1. LaInS2 (R-3m): PBEsol minimum optical phonon frequency ω_min at the Γ point (imaginary modes negative) -57.70 cm^-1
2. trigonal Zn5CdS4Te2 (P3m1): PET-MAD-S 1.6 (machine-learned potential) elastic constant C44 19.57 GPa, isotropic Poisson ratio (VRH) 0.316, isotropic aggregate VP 4.379 km/s, polycrystalline shear wave velocity 2.273 km/s, Debye temperature (elastic) 265.4 K